Simulation summary

Calculations on K2LiBO3 [C2] with DFT (PBEsol) yield a calculated largest gap near EF of 3.810 eV and a calculated ε(lowest unoccupied) − ε(highest occupied) of 3.810 eV.